Within WC, Ta3TiC4 (space group Cmmm) (remark: doubtful: it includes the strain energy of another functional's geometry) is found to have a formation energy of -0.8 eV atom⁻¹.
rutile-type ZrO2 was studied in r2SCAN (remark: doubtful: it includes the strain energy of another functional's geometry), where its relative energy vs. the P42/nmc polymorph equals 33.02 meV atom⁻¹.